Zn$_{2}$MnRa$_{2}$As$_{2}$O$_{2}$ (I4/mmm, No. 139)
functional: DFT (r2SCAN)
average Bader volume per Ra atom: 27.2 Å3
average Bader volume per Mn atom: 12.6 Å3
average Bader volume per Zn atom: 14.9 Å3
average Bader volume per As atom: 29.1 Å3
average Bader volume per O atom: 14.3 Å3